DD-PBE0 on HSE06 geometries run on GaN, Cd–Fe complex (CdGa–FeGa), charge 0, spin 2, about C1 symmetry, nucleus: Cd with 4 N at 2.16 to 2.24 Å, part of the defect, 3.2 Å from the atom with the most spin (remark: the isotropic part lacks core polarization) finished: isotropic ¹¹¹Cd hyperfine coupling a = -37.7 MHz, axial ¹¹¹Cd hyperfine coupling b (A∥ = a + 2b) = 2.03 MHz